First-principles data

The point defect Sc_Al in alpha-aluminum(III) oxide was studied in DFT-r2SCAN, where its N_unpaired (q = 0) equals 0.0, its N_unpaired (q = -1) equals 1 and its μ_Sc in the PAW sphere at defect charge state q = -1 equals 0.71 Bohr magnetons. The band of the bend of CH bonded to two C and Hf (mixed with the C-C stretch of CH bonded to two C and Hf; the 4th highest in wavenumber of 6 such; 2 modes per cell) at the reacting site after the step O-Hf(C5H5)(NMe2)2* → O-HfH(C5H5)(NMe2)* + MeN=CH2 (earlier: HfCp(NMe2)3 binds at O-H and loses NMe2 as HNMe2) on OH-terminated α-cristobalite SiO₂(101) with 4.9 single Si-OH groups per nm² (1.6 nm² supercell) was studied in DFT-PBEsol (remark: not checked against measurements; the product may have lower forms), where its out-of-plane IR intensity per cell equals 1.1 km/mol. Within DFT-r2SCAN, an O atom (neighbours Ga at 1.85 Å (which has 4 O), Ga at 2.12 Å (4 O), In at 2.17 Å (6 O), In at 2.30 Å (6 O); 2.81 Å from the defect) at an O vacancy holding one H (charge -1; as H on metal; the missing O was bonded to 2 Ga and 1 Zn; nearest metals Zn at 1.5 Å, Ga at 1.7 Å, Ga at 2.1 Å, In at 3.3 Å and In at 3.8 Å) in low-density non-crystalline InGaZnO₄ (mass density 5.24 g/cm³) (remark: not checked against measurements; a learned potential made the glass; metals trap two of the electrons, and in HSE06 such forms are almost never as stable as charge +1; without the cell's charged background, about 0.2 eV higher per unit of positive charge; with the core hole its sign may differ) is found to have an O 1s BE shift (initial state only) vs. mean O BE of the defect-free film of -0.21 eV and an initial-state O 1s core-level shift (CLS) from the same atom's binding energy in the pristine structure of -0.83 eV. a single fluorine solute atom on a substitutional site 2.1 Å below the (111) surface of copper was studied in r2SCAN+rVV10 on rescaled rev-vdW-DF2 geometries (remark: the same calculation in rev-vdW-DF2 missed its lab check on pure metals), where its substitution energy of F for Cu (F referenced to gas-phase HF minus ½ H₂, Cu to solid Cu) equals 1.72 eV and its energy of the impurity at this site relative to the same kind of site 4.1 Å deep (negative means more stable here) equals -0.13 eV. the gas-phase dissociative electron attachment e⁻ + SiCpMe → SiCp⁻ (rearranged) + CH3 was studied in B2GP-PLYP-D3(BJ)//ωB97X-D3(BJ) (remark: not checked against measurements; a ground state's spin is unsure), where its minimum energy thermochemically required for the reaction at 0 K equals 2.31 eV. Within rev-vdW-DF2//r2SCAN+rVV10, HfI₄ adsorbed on the clean α-MoO₃(010) surface (undissociated, 0.77 molecules/nm²) (remark: not checked against measurements; the gap nearly closes, so it's sensitive to the cell and method; at best metastable, as a reacted form is lower in r2SCAN+rVV10) is found to have an electronic adsorption energy ΔE_ads, exothermic negative of -0.44 eV. the reaction Co(Me-amd)2(g) + Al(CH3)3(g) → CoAl(s) + 2 CH3CN(g) + 5/2 C2H4(g) + 2 HCN(g) + 9/2 H2(g) (Me-amd: N,N'-dimethylacetamidinate) was studied in r2SCAN+rVV10//rev-vdW-DF2 (remark: this method missed its lab check, putting depositions too far uphill), where its reaction energy without zero-point or thermal corrections equals 6.29 eV, its thermodynamic driving force as ΔG of reaction at 200 °C, each gas at 1 bar equals -0.44 eV, its thermodynamic driving force as ΔG of reaction at 300 °C, each gas at 1 bar equals -1.59 eV and its thermodynamic driving force as ΔG of reaction at 400 °C, each gas at 1 bar equals -2.74 eV. Mo-site Mn impurity at the screw dislocation (b = 1/2⟨111⟩) in molybdenum (Im3̄m) (dislocation with b = 1/2⟨111⟩ lying along ⟨111⟩, defect–image distance 8.1 Å along the line) was studied in DFT-PBEsol (remark: the same calculation in r2SCAN missed its lab check in other metals), where its defect–dislocation interaction energy, with attraction counted as positive equals 0.40 eV. Within ωB97M-V/C-PCM//B3LYP-D4 with no outer waters and a literature proton hydration energy, the aqueous equilibrium [Ni(C2H6O7P2)(H2O)4] ⇌ [Ni(C2H5O7P2)(H2O)4]⁻ + H⁺ (ligand, in any protonation state: 1-hydroxyethane-1,1-diphosphonate) (remark: the same calculation in ωB97M-V/SMD missed its lab check) is found to have a −log Ka at 25 °C of 7.4. An O atom (bonded to 1 In and 2 Ga at 1.82 to 2.08 Å) in amorphous In-Ga-Zn oxide (In:Ga:Zn = 1:4:1) (defect-free, quenched sample 1) was studied in LAK on r2SCAN geometries (remark: such values missed their lab check; a learned potential made the glass), where its oxygen-17 quadrupolar coupling C_Q equals 4.78 MHz. The point defect S_Ru in hexagonal close-packed elemental ruthenium was studied in RPBE (remark: the same calculation in PBEsol missed its lab check), where its relaxation volume ΔV_rel equals 1.8 Å^3, its slope of the defect formation energy versus biaxial strain in the (001) plane (tensile positive) equals -2 meV/% and its strain derivative of the defect formation energy under uniaxial tension along [100] equals -1 meV/%. Within optB88-vdW//rev-vdW-DF2, the (11-22) surface of VSi2 (P6222) (outer planes as cut: VSi2/VSi2/VSi/Si at depths of 0.0/0.3/0.6/0.7 Å) (remark: not checked against measurements) is found to have a vacuum work function of 4.74 eV. Measurements on VSi2 (P6222) find a work function of 3.2 eV (298 K). w-AlN:Lu with Lu at 16.7% of cation sites ((0001) film, εxx = εyy = +1%, single SQS cell (Al₄₀Lu₈N₄₈), single ferroelectric domain) was studied in r2SCAN+rVV10 (remark: not checked against measurements), where its elastic modulus C11 equals 322 GPa, its elastic modulus C12 equals 132 GPa, its elastic modulus C13 equals 119 GPa, its elastic modulus C33 equals 269 GPa and its elastic modulus C44 equals 109 GPa. Within DFT-r2SCAN, GaN in the flat-layer P6_3/mmc-type hexagonal structure (planarity imposed), 41.7% of cation sites occupied by Sc (in-plane lattice fixed to that of wurtzite (0001) at +1% biaxial strain, one Ga₂₈Sc₂₀N₄₈ special quasirandom structure) (remark: not checked against measurements) is found to have a relative energy with respect to the wurtzite film of 213.7 meV per formula unit. The point defect Si_Y in cubic yttrium sesquioxide (Ia3̄) (-1 charge state, on the yttrium site with 6 oxygen neighbors between 2.25 and 2.33 Å) was studied in DFT-r2SCAN, where its O Bader charge (one atom, 1.6 Å from the defect center) equals -1.59 e, its 2-atom average of the O net atomic charge (Bader) at 1.7 Å from the defect center equals -1.59 e, its 2-atom average of the O net atomic charge (Bader) at 3.1 Å from the defect center equals -1.42 e, its O Bader charge (one atom, 3.3 Å from the defect center) equals -1.42 e, its 3-atom average of the Y net atomic charge (Bader) at 3.4 Å from the defect center equals 2.15 e and its Y Bader charge (one atom, 3.5 Å from the defect center) equals 2.19 e. Within r2SCAN + dilute-defect thermodynamics, Al₃Pd₂ (P3̄m1) (Al-rich by 0.2 at.%) (remark: this method missed its lab check on diffusion in compounds; a lower path may exist) is found to have a c-axis effective activation energy for diffusion mediated by Pd vacancies at 300 °C, E_f + Em of 3.16 eV, an apparent c-axis diffusion activation energy at 300 °C, Al antisite–vacancy complex mechanism, formation plus migration of 3.16 eV, an apparent c-axis diffusion activation energy at 300 °C, Pd antisite–vacancy complex mechanism, formation plus migration of 6.16 eV, a Q_eff for c-axis diffusion via divacancies at 300 °C, E_f + Em of 4.25 eV and an Ea,eff for Pd_i-mediated diffusion along [001] at 300 °C (formation + migration) of 5.61 eV.